A Hf interstitial (Hf_i) in monoclinic HfO2 (space group #14) (charge +3, spin 1/2, about C1 symmetry, nucleus: Hf with 7 O at 2.02 to 2.38 Å and 1 Hf at 2.56 Å, part of the defect and with the most spin) was studied in DD-PBE0 on HSE06 geometries (remark: hardly checked against measurements for such a metal; the orbital term is left out, and may be large; the isotropic part lacks core polarization), where its isotropic ¹⁷⁷Hf hyperfine coupling a equals -5.28 MHz and its axial ¹⁷⁷Hf hyperfine coupling b (A∥ = a + 2b) equals 15.6 MHz.